Crystal	Symmetry	Functional	ρ [g/cm³]	Average nearest-neighbor distance [Å]	Lattice parameter along the a axis [Å]	Unit-cell edge length c [Å]	⟨d⟩ from the Na site to its 4 NNs [Å]
NaBGeO4	No. 82	HSE06 hybrid DFT	3.524	1.628	4.812	6.934	2.281